| Compound | System | Theory | Remark | Common logarithm of the forward-reaction rate coefficient in s⁻¹ at 250 °C |
|---|---|---|---|---|
| amorphous Al2O3 with 7.2 OH per nm² | reaction C4H11Si* + H* → C4H10 + H2Si* at a full inhibitor layer of butylsilane (bound by SiH3(nBu) + H* → SiC4H11* + H2; 2.7 per nm²), 1.11 nm² cell | transition-state theory on ωB97M-V//r²SCAN+rVV10 | r2SCAN+rVV10 missed its lab check on layers' densities and losses; one patch of a glass that a learned potential made; the slab has a lower form; with estimated vibrations | -4.7 |